{"formula": "V_O defect in the interface region of Al2O3 on Al0.25Ga0.75N(0001)", "case": "1.7 Å into amorphous Al2O3 from interface 2 (N face, (000-1), of Al0.25Ga0.75N), site bonded to 3 Al", "xc": "HSE", "remark": "one site in one model", "net spin moment of the cell at charge +1 [μB]": 1, "shortest distance between Al atoms on opposite sides of the vacancy, charge state +1 [angstrom]": 3.38, "peak single-atom spin from Hirshfeld population analysis, on Al, in the +1 charge state [μB]": 0.29}
{"formula": "amorphous In-Ga-Zn oxide (In:Ga:Zn = 1:1:4)", "case": "Zn atom (bonded to 5 O at 1.97 to 2.39 Å), defect-free, quenched sample 4", "xc": "r²SCAN", "remark": "such values missed their lab check; a learned potential made the glass", "C_Q (e²qQ/h) of ⁶⁷Zn [MHz]": 27.9, "electric-field-gradient (EFG) asymmetry η": 0.65}
{"formula": "electron-impact ion-pair formation of Se⁺ and I⁻ from gas-phase SeI", "xc": "PBE0-D3(BJ)//ωB97X-D3(BJ)", "remark": "not checked against measurements", "thermodynamic threshold (T = 0 K) [eV]": 8.88}
{"formula": "Ca-doped polar orthorhombic (Pca2_1) ZrO2 with Ca on 3.12% of cation sites, compensating vacancies on 1.56% and uncompensated vacancies on 3.12% of the O sites", "case": "fully relaxed (zero stress), one Zr31CaO61 SQS realization, single ferroelectric domain, Voigt axes 1 ∥ long lattice vector and 3 ∥ P counted from fluorite", "xc": "HSE", "remark": "not checked against measurements", "stiffness matrix element C11 [GPa]": 330, "stiffness matrix element C22 [GPa]": 377, "stiffness matrix element C33 [GPa]": 373, "stiffness matrix element C23 [GPa]": 128, "stiffness matrix element C13 [GPa]": 104, "stiffness matrix element C12 [GPa]": 132}
{"formula": "H/Si(110) surface, H-covered everywhere but the reaction site", "case": "reaction C2H2(g) → C2H2* (addition to dangling bonds; one C atom bonds to each site) at two top atoms that surface each other across a trough (bare Ge and bare Ge), surface cell area 1.25 nm²", "xc": "r2SCAN+rVV10", "remark": "this method missed its lab check on barriers; a lower path may exist", "activation energy with respect to the adsorbed reactant [eV]": 0.08, "transition-state energy relative to the separated reactants [eV]": -0.07, "reverse barrier [eV]": 2.15, "overall barrier height, largest energy difference between any state and a later, higher one [eV]": 0.08}
{"formula": "W(CO)4* on Si-terminated t-WSi2(112)", "xc": "rev-vdW-DF2", "r_max(C–O), adsorbate-internal bonds [angstrom]": 1.40}
{"formula": "bare (0001) face of ruthenium", "case": "HfCl4 adsorbed on a full inhibitor layer of bis(dimethylamino)dimethylsilane (bound by SiMe2(NMe2)2 → SiC6H17N2* + ½ H2; 1.9 per nm²), less one molecule per cell,, cell footprint 1.57 nm², gas pressure set to 10 Pa", "xc": "transition-state theory on optB88-vdW//r2SCAN+rVV10", "remark": "not checked against measurements; with estimated vibrations", "log10 of the equilibrium fractional coverage by the intact molecule at 250 °C, ignoring reactions": 0.0}
{"formula": "Cr-alloyed Co(0001), with a top-layer Cr fraction of 0.25", "xc": "r2SCAN+rVV10", "remark": "the added element's arrangement is assumed", "workfunction [eV]": 4.86}
{"formula": "α-Al2O3", "sg": "R-3c", "case": "hydrogen interstitial defect, charge +1, atom: Al with 6 O at 1.77 to 2.18 Å, 2.0 Å from the defect", "xc": "HSE06 ΔSCF on r2SCAN geometries", "remark": "such values missed their lab check, which had only other elements", "Al 2p core-electron binding energy shift (ΔCEBE) relative to the pristine lattice [eV]": 0.71}
{"formula": "the aqueous cleavage of the Si-H bond of SiH-H on an edge of a ten-atom cage cut from silicon and capped with H, as on a (100) face (a cluster model of silicon) by HF", "case": "3 further explicit waters, etchant at 1 mol/L, associative path", "xc": "LC-ωPBE-D3(BJ)/SMD//B3LYP-D4", "remark": "this method missed its lab check; in ωB97M-V/SMD it lies below a neighboring minimum, so is no barrier from that side", "ΔG(separated reactants → TS1) for Si-F formation with 2 H transfers at 25 °C [kJ mol⁻¹]": 79.1}
{"formula": "Al(C2H5)Cl2(ads) → Al(C2H5)Cl(ads) + Cl(ads) on Al-terminated γ-TiAl(110)", "xc": "harmonic transition-state theory on optB88-vdW//rev-vdW-DF2", "remark": "the same calculation in rev-vdW-DF2 missed its lab check on barriers", "log10 of the rate constant of the forward reaction in s⁻¹ at 200 °C": 10.5, "log10 of the rate constant of the forward reaction in s⁻¹ at 300 °C": 10.8, "log10 of the rate constant of the forward reaction in s⁻¹ at 400 °C": 11.1, "log10 kb (s⁻¹ per site, unit coverages) at 300 °C": 12.2, "log10 of the reactive uptake coefficient per gas-surface collision at T = 300 °C": 0.0}
{"formula": "Co/Si-terminated CoSi(100) with H in a subsurface interstitial position", "case": "H in its lowest-energy position at depths up to 2.15 Å, 1.3 atoms nm⁻²", "xc": "r2SCAN+rVV10 on rescaled rev-vdW-DF2 geometries", "remark": "the same calculation in rev-vdW-DF2 missed its lab check on pure metals; the slab may have a lower magnetic state; the clean slab may be magnetic", "E_abs = E(host + H) − E(host) − ½ E(H2, gas) [eV]": 0.64}
{"formula": "C", "sg": "Fd-3m", "case": "N on C's site, charge +1, no free-carrier scattering, 1e20 defects/cm³, 300 K, relaxation-time approximation", "xc": "HSE06 (partly with r2SCAN force constants) + T-matrix and Boltzmann transport", "remark": "the same calculation in r2SCAN missed its lab check on dopants that give free carriers", "frequency below which phonons contribute 50% of κL [THz]": 12, "phonon mean free path (MFP) at which cumulative κ reaches 50% of the total [nm]": 670}
{"formula": "InP", "sg": "F-43m", "case": "in compression along [110], other stresses relaxed", "xc": "RPBE", "compressive load per unit instantaneous area at 0.8% axial shortening [GPa]": 0.66, "compressive load per unit instantaneous area at 2% axial shortening [GPa]": 1.69, "compressive load per unit instantaneous area at 4% axial shortening [GPa]": 3.50, "compressive load per unit instantaneous area at 6% axial shortening [GPa]": 5.43, "compressive load per unit instantaneous area at 8% axial shortening [GPa]": 7.50, "compressive load per unit instantaneous area at 10% axial shortening [GPa]": 9.72}
{"formula": "GeSi3", "sg": "P-4m2", "case": "substitutional erbium on the germanium site, ordered phase of the alloy", "xc": "r²SCAN", "remark": "may be far off, from a poor partition", "Bader charge on Er for defect charge state q = -1 [e]": 1.59}
{"formula": "gas-phase reaction Ge2H6 → GeH(GeH3) + H2", "xc": "ωB97M-V//PBE0-D3(BJ)", "remark": "not checked against measurements", "reaction enthalpy ΔHr at T = 298 K [kJ mol⁻¹]": 153.3, "Gibbs free energy change of the reaction at 298 K and 1 bar [kJ mol⁻¹]": 111, "Gibbs free energy change of the reaction at 500 K and 1 bar [kJ mol⁻¹]": 82, "Gibbs free energy change of the reaction at 700 K and 1 bar [kJ mol⁻¹]": 53}
{"formula": "OH-terminated amorphous TiO2 (4.1 OH nm⁻²)", "case": "reaction O-H* + MoO2Cl2 → O-MoO2Cl* + HCl at a full inhibitor layer of 3-hexyne (bound by hexyne + H* → C6H11*; 2.7 per nm²), less one molecule per cell,, cell footprint 1.46 nm², gas pressure set to 10 Pa", "xc": "transition-state theory on r2SCAN+rVV10", "remark": "not checked against measurements; an unconfirmed saddle; one patch of a glass that a learned potential made; with estimated vibrations", "Arrhenius activation energy at 400 °C, relative to the adsorbed state [eV]": 0.14, "log10 of the attempt frequency for reaction from the adsorbed state in s⁻¹ at 400 °C": 13.2, "log10 k_fwd (k_fwd in s⁻¹, adsorbed reactant) at 400 °C": 12.1, "lg(k_rev/s⁻¹), T = 400 °C": 12.6, "log10 of the reactive uptake coefficient at 400 °C": 0.0}
{"formula": "Cu3Au", "sg": "Pm-3m", "case": "superlattice intrinsic stacking fault on (111), with a shift of 1/3[-1-12], under 2% compressive biaxial strain in the plane", "xc": "PBEsol on r2SCAN geometries", "remark": "the same calculation in r2SCAN missed its lab check", "planar fault energy [mJ/m²]": 44.5}
{"formula": "amorphous Ga2O3", "case": "Ga atom (bonded to 5 O at 1.86 to 1.99 Å), defect-free, quenched sample 3", "xc": "r2SCAN with semicore states", "remark": "such values missed their lab check; a learned potential made the glass; the sign means little, as η is near 1", "⁷¹Ga quadrupolar coupling constant C_Q [MHz]": 11.4}
{"formula": "an isolated pair of neutral B and La atoms", "case": "lowest electronic state found, spin-unrestricted", "xc": "scalar-relativistic r2SCAN", "number of spin-up minus spin-down electrons with the atoms 0.15 Å apart": 2, "number of spin-up minus spin-down electrons with the atoms 0.25 Å apart": 0.00, "number of spin-up minus spin-down electrons with the atoms 0.3 Å apart": 0.00, "number of spin-up minus spin-down electrons with the atoms 0.35 Å apart": 0.00, "number of spin-up minus spin-down electrons with the atoms 0.4 Å apart": 0.00, "number of spin-up minus spin-down electrons with the atoms 0.45 Å apart": 0.00}
{"formula": "CH3OH adsorbed on Si-terminated MnP-type RhSi(011) (axes b < a < c)", "xc": "RPBE//rev-vdW-DF2", "remark": "the same calculation in rev-vdW-DF2 missed its lab check", "binding energy to the surface (negative if bound) [eV]": -0.32, "E_form (ref. CH4(g), H2O(g), H2(g)) [eV]": 0.97}
{"formula": "aqueous cleavage of the In-O bond of In(OH)2(H2O)-OSn(OH)3 (a cluster model of an oxide of In, Ga, Zn or Sn, such as IGZO or ITO) by HF2⁻", "case": "3 additional explicit H₂O, etchant at 1 mol L⁻¹, path starting with binding of the new group at the metal center", "xc": "PBE0-D3(BJ)/SMD//B3LYP-D4", "remark": "this method missed its lab check; includes the metal's uptake of water; the metal may hold too few waters; forms with a further bridge, which can be much lower, were left out", "reactant-complex free energy at 25 °C, referenced to the free reactants [kJ mol⁻¹]": -58.2, "G(TS1) − G(separated reactants) for In–F formation at 25 °C [kJ mol⁻¹]": -34.0, "ΔG for forming the first intermediate, with the bond unbroken and a new non-water ligand on the metal, from the separate reactants at 25 °C [kJ mol⁻¹]": -87.9, "ΔG‡(TS2) with respect to the separated reactants for In–F bond formation at 25 °C [kJ mol⁻¹]": -59.4, "ΔG of the second intermediate vs. separated reactants (bond intact, new ligand other than H2O on the metal, 25 °C) [kJ mol⁻¹]": -86.8, "free energy of the product complex with respect to the isolated reactants at 25 °C [kJ mol⁻¹]": -65.1}
{"formula": "wurtzite GaN", "sg": "P63mc", "case": "Fe on Ga's site next to interstitial H, charge 0, spin 2, about Cs symmetry, nucleus: Ga with 4 N at 1.92 to 1.96 Å, 3.4 Å from the atom with the most spin", "xc": "HSE", "⁶⁹Ga quadrupole coupling constant [MHz]": -5.69, "EFG asymmetry (Vxx − Vyy)/Vzz": 0.49, "Voronoi spin population of the atom [electrons]": 0.010, "s-projected spin magnetization within the atom's PAW sphere [electrons]": 0.003, "local p-channel spin population (PAW-sphere projection) [electrons]": 0.005, "Nd↑ − Nd↓ in the atom's PAW sphere [electrons]": 0.002}
{"formula": "gaseous Au(OH)", "case": "name: hydroxogold", "xc": "binary-encounter-Bethe (BEB) theory on Hartree-Fock orbitals with an ωB97M-V threshold", "remark": "not checked against measurements; Hartree-Fock's electronic state may differ from DFT's", "total ionization cross section at an incident electron energy of 10 eV [Å²]": 0.0196, "total ionization cross section at an incident electron energy of 12 eV [Å²]": 0.289, "total ionization cross section at an incident electron energy of 15 eV [Å²]": 1.12, "total ionization cross section at an incident electron energy of 20 eV [Å²]": 2.87, "total ionization cross section at an incident electron energy of 30 eV [Å²]": 5.27, "total ionization cross section at an incident electron energy of 50 eV [Å²]": 7.31}
{"formula": "α-cristobalite SiO2(101) with 4.9 Si-H per nm²", "case": "recoil ejection of O from the surface, kick along the outward normal to the O atom, which has 2 O-Si bonds to the surface and lies 1.34 Å below the highest atom, 1.63 nm² cell at 0 K, one trajectory after a recoil of 12.53 eV", "xc": "r2SCAN molecular dynamics", "sphere-integrated magnetic moment on the O after 4.49 fs [μB]": 0.00, "sphere-integrated magnetic moment on the O after 9.61 fs [μB]": 0.00, "sphere-integrated magnetic moment on the O after 15 fs [μB]": 0.41, "sphere-integrated magnetic moment on the O after 23.51 fs [μB]": 1.13, "sphere-integrated magnetic moment on the O after 34.95 fs [μB]": 1.22, "sphere-integrated magnetic moment on the O after 51.24 fs [μB]": 1.33}
{"formula": "Si", "case": "substitutional nitrogen dopant paired with a single vacancy, charge 0, spin 1/2, about Cs symmetry, nucleus: Si with 3 Si at 2.36 to 2.48 Å, 3.65 Å from the atom with the most spin, mean of 2 alike", "xc": "HSE", "remark": "the isotropic part lacks core polarization", "²⁹Si principal hyperfine coupling constant (smallest in magnitude) [MHz]": -36.4, "²⁹Si A-tensor principal component of second-largest magnitude [MHz]": -38.2, "silicon-29 hyperfine interaction along the principal axis of strongest coupling [MHz]": -44.7}
{"formula": "pristine Mo(110) against a methylated amorphous SiO2 model of SiOCH bearing 2.8 Si-CH3 and 1.4 OH groups per nm²", "case": "initial uptake of MoCl5 after the inhibitor butanal (100 Pa; a full layer wherever it stays), at 10 Pa precursor", "xc": "transition-state theory on r2SCAN+rVV10 (no better than guessing on published processes)", "remark": "this method missed its lab check on sticking probabilities; first steps on ideal surfaces, not a film's selectivity; one patch of a glass that a learned potential made; the slab may have a lower form; this approach missed its lab check on selectivity; uptake on Mo(110) is rough", "decadic logarithm of the uptake rate ratio r(Mo(110))/r(SiOCH) at 250 °C": 2.8}
{"formula": "amorphous hydrogenated silicon with 10 at.% hydrogen content (simulated as H12Si108)", "case": "reaction Si-H + H2 → Si-H + H2 of one molecule with one Si-H bond, at one 1.49 Å bond picked as typical, with the attacked Si bonded to 1 H and 3 Si, and the leaving H to 1 Si", "xc": "r2SCAN on r2SCAN+rVV10 geometries", "remark": "barely checked against measurements; a learned potential made the glass; other bonds change too; probably about 0.2 eV too low, to judge by coupled cluster on molecules", "ETS − E(lowest state of the molecule beside the bond) [eV]": 2.30}
{"formula": "bare (110) face of tungsten", "case": "reaction Si(nPr)Cl3 → SiC3H7* + Cl* + Cl* + Cl* (Si(nPr)Cl3 = trichloro(propyl)silane), 1.13 nm² surface unit cell", "xc": "RPBE//r2SCAN+rVV10", "remark": "r2SCAN+rVV10 missed its lab check on barriers; a higher saddle may lie on the way; an approximate top, which may be no true saddle", "energy barrier with respect to the adsorbed state [eV]": 0.54, "transition-state energy relative to the separated reactants [eV]": 1.07}
{"formula": "loss of one H atom from adsorbed CH3NHCH to the Al/Co-terminated CoAl(110) surface, leaving CH3NHC* and H*", "xc": "harmonic transition-state theory on optB88-vdW//rev-vdW-DF2", "remark": "the same calculation in rev-vdW-DF2 missed its lab check on barriers; the saddle is mainly another motion than the bond's breaking", "log10 of the rate constant of the forward reaction in s⁻¹ at 200 °C": 10.7, "log10 of the rate constant of the forward reaction in s⁻¹ at 300 °C": 11.2, "log10 of the rate constant of the forward reaction in s⁻¹ at 400 °C": 11.6, "log10 kb (s⁻¹ per site, unit coverages) at 300 °C": 0.3}
{"formula": "simulation model 2 of a non-crystalline SiO2 layer over non-crystalline InGaZnO4", "case": "added N atom (bonded to 1 H at 1.02 Å, 2 Zn at 1.91 to 1.93 Å and 1 In at 2.12 Å; 1.1 Å into the amorphous InGaZnO4 from the interface) at N on O's site with added H (charge 0; 0.6 Å into the amorphous InGaZnO4 from the interface) in a stack", "xc": "HSE06 ΔSCF", "remark": "atoms' shifts narrowly missed their lab check; one small model of the interface", "XPS binding energy of N 1s from the valence-band edge of amorphous InGaZnO4, with single-line calibration to experiment [eV]": 394.73}
{"formula": "the product complex of the gas-phase reaction RuCp2 + SiH(NH2)3 → RuHCp + Si(NH2)3(cyclo[CHCHCHCHCH])", "case": "singlet; second reactant: a molecular model of a hydride on nitride; surface modeled: silicon nitride", "xc": "PW6B95-D3(BJ)//ωB97X-D3(BJ)", "remark": "not checked against measurements", "enthalpy minus the summed enthalpies of the isolated reactants, all at 298 K [kJ mol⁻¹]": 90.8}